Simulation summary

Within DFT-PBEsol, ScLu2F9 (R-3) is found to have a B_0 of 95 GPa.
Within PET-OMat-S (machine-learned potential), MoHg3N4 (Pmn21) is found to have a B_0 of 95 GPa.